Simulation summary

With r²SCAN+rVV10 with HSE06 band edges, we obtain for hexagonal SrCuAs(10-10) contacted by Fe2P-type Pd2Si(10-10) (remark: this method failed a lab check: a barrier's change between two metals on one substrate) an electron barrier of 0.63 eV and a hole barrier of -0.11 eV.
Calculations on the rock salt-type NaF(001)/Cr(110) interface with r²SCAN+rVV10 with HSE06 band edges yield an electron barrier of 3.03 eV.
Calculations on matlockite-type NdOCl(001) contacted by cubic YPt3(100) with r²SCAN+rVV10 with HSE06 band edges (remark: this method failed a lab check: a barrier's change between two metals on one substrate; 4f levels left out) yield an electron barrier of 2.06 eV and a hole barrier of 3.87 eV.
Calculations on a Ga/6H-SiC(0001) stack with r²SCAN with HSE06 band edges (remark: this method failed its lab check) yield an electron barrier of 1.09 eV and a hole barrier of 1.82 eV.
With r²SCAN with HSE06 band edges, we obtain for a TiGe2/N-terminated diamond(111) stack (remark: this method failed its lab check) an electron barrier of 0.48 eV and a hole barrier of 4.82 eV.
Calculations on trigonal GaPO4(0001) contacted by fcc Co(111) with r²SCAN+rVV10 with HSE06 band edges (remark: this method failed a lab check: a barrier's change between two metals on one substrate) yield an electron barrier of 2.29 eV and a hole barrier of 4.43 eV.
With r²SCAN+rVV10 with HSE06 band edges, we obtain for tetragonal AlInAs2(100) [zincblende (110)] contacted by cubic LaPt2(100) (remark: this method failed a lab check: a barrier's change between two metals on one substrate) an electron barrier of 0.58 eV and a hole barrier of 0.82 eV.
Calculations on a NbIr3/SiGe(001) stack with r²SCAN with HSE06 band edges (remark: this method failed its lab check) yield an electron barrier of 0.65 eV and a hole barrier of 0.39 eV.
With r²SCAN with HSE06 band edges, we obtain for a HfN/CdS(0001) stack (remark: this method failed a lab check: a barrier's change between two contacts on one III–V crystal; this method failed a lab check: a barrier's change between two nitrides or other such compounds on Si or Ge) an electron barrier of 0.11 eV and a hole barrier of 2.05 eV.
With r²SCAN+rVV10 with HSE06 band edges, we obtain for rhombohedral MgAl2Se4(0001) contacted by rhombohedral As(0001) (remark: this method failed a lab check: a barrier's change between two metals on one substrate) an electron barrier of 1.06 eV and a hole barrier of 0.89 eV.
Calculations on a Sc0.7Nb0.3O1.8/GaN stack with r²SCAN with hybrid band edges (remark: a learned potential made the glass; this method failed a lab check: barrier for electrons) yield an electron barrier of 1.217 eV.
Calculations on an Y3Ge5/GaN(10-10) stack with r²SCAN with HSE06 band edges (remark: this method failed its lab check) yield an electron barrier of 0.90 eV and a hole barrier of 2.25 eV.
With DFT-HSE06, we obtain for Ti-site Co at the interface of TiSi2(311) (C54 structure) with silicon (111) (sheet concentration of 1.3×10¹⁴ atoms/cm²) (remark: another sort of site lies lower; an idealized interface; the same calculation in r2SCAN failed its lab check) an electron barrier of 0.48 eV and a hole barrier of 0.67 eV.
Calculations on a Pt5Ga3/Si(111) stack with r²SCAN with HSE06 band edges (remark: this method failed its lab check) yield an electron barrier of 0.79 eV and a hole barrier of 0.33 eV.
Calculations on a Mg/AlAs(110) stack with r²SCAN with HSE06 band edges (remark: this method failed a lab check: a barrier's change between two contacts on one III–V crystal; this method failed a lab check: a barrier's change between two nitrides or other such compounds on Si or Ge) yield an electron barrier of 0.82 eV and a hole barrier of 1.17 eV.
With r²SCAN with HSE06 band edges, we obtain for a PdBi2/3C-SiC(001) stack (remark: this method failed its lab check) an electron barrier of 0.53 eV and a hole barrier of 1.69 eV.
Calculations on the W(110)/1L-WS2 junction with r²SCAN+rVV10 with HSE06 band edges (remark: this method failed a lab check: a barrier's change between two contacts, against spectra) yield an electron barrier of 0.767 eV and a hole barrier of 1.299 eV.
With r²SCAN+rVV10 with HSE06 band edges, we obtain for rhombohedral AlF3(10-11) contacted by hexagonal WN(0001) (remark: this method failed a lab check: a barrier's change between two metals on one substrate) an electron barrier of 4.24 eV and a hole barrier of 6.51 eV.
Calculations on a VSi2/Si(110) stack, with B segregation with r²SCAN with HSE06 band edges (remark: this method failed its lab check) yield an electron barrier of 0.88 eV and a hole barrier of 0.24 eV.
With r²SCAN+rVV10 with HSE06 band edges, we obtain for Re(0001) on LaInO3(100) (orthorhombic perovskite structure) an electron barrier of 1.15 eV.
Calculations on YB2 on InAlAs2(110) with r²SCAN with HSE06 band edges (remark: this method failed its lab check) yield an electron barrier of 0.39 eV and a hole barrier of 0.97 eV.
Calculations on P4132 Mo3Al2C(110) on Fd-3m Lu2Ti2O7(110) with r²SCAN+rVV10 with HSE06 band edges (remark: this method failed a lab check: a barrier's change between two metals on one substrate) yield an electron barrier of 0.52 eV and a hole barrier of 3.76 eV.
With r²SCAN with HSE06 band edges, we obtain for ZrRh3 on 4H-SiC(0001) (remark: this method failed its lab check) an electron barrier of 1.28 eV and a hole barrier of 1.86 eV.
With r²SCAN with HSE06 band edges, we obtain for a Zr2Ni/CdZnTe2(001) stack (remark: this method failed its lab check) an electron barrier of 0.71 eV and a hole barrier of 0.77 eV.
With r²SCAN with HSE06 band edges, we obtain for Ti3Au on Ga2AsSb(001) (remark: this method failed its lab check) an electron barrier of 0.04 eV and a hole barrier of 0.37 eV.
With r²SCAN+rVV10 with HSE06 band edges, we obtain for P-6m2 WN(0001) on Cmc21 Si2N2O(010) (remark: this method failed a lab check: a barrier's change between two metals on one substrate) an electron barrier of 3.86 eV and a hole barrier of 2.79 eV.
With r²SCAN with HSE06 band edges, we obtain for a Nb2AlC/4H-SiC(000-1) stack (remark: this method failed its lab check) an electron barrier of 0.67 eV and a hole barrier of 2.47 eV.
Calculations on tetragonal ZnSnP2(110) contacted by orthorhombic WTe2(001) with r²SCAN+rVV10 with HSE06 band edges (remark: this method failed a lab check: a barrier's change between two metals on one substrate) yield an electron barrier of 0.85 eV and a hole barrier of 0.86 eV.
With r²SCAN with HSE06 band edges, we obtain for ErS on AlGaN2(0001) (remark: this method failed its lab check; 4f levels left out) an electron barrier of 0.83 eV and a hole barrier of 3.35 eV.
Calculations on M'-type GdTaO4(001) contacted by cubic LuRh2(100) with r²SCAN+rVV10 with HSE06 band edges (remark: this method failed a lab check: a barrier's change between two metals on one substrate; 4f levels left out) yield an electron barrier of 1.77 eV and a hole barrier of 3.83 eV.
Calculations on monoclinic Ta2O5(100) contacted by cubic LaRh2(111) with r²SCAN+rVV10 with HSE06 band edges (remark: this method failed a lab check: a barrier's change between two metals on one substrate) yield an electron barrier of 0.34 eV and a hole barrier of 4.35 eV.
Calculations on rhombohedral BaTiO3(11-20) contacted by hexagonal YB2(11-20) with r²SCAN+rVV10 with HSE06 band edges (remark: this method failed a lab check: a barrier's change between two metals on one substrate) yield an electron barrier of 0.28 eV and a hole barrier of 3.39 eV.